Calculated properties

crystal & space group & system & theory & E_vac − EF [eV] \\
\hline
AlSb2Y6(10-10) surface & P-62m & d_slab = 21.2 Å & r²SCAN & 3.1 \\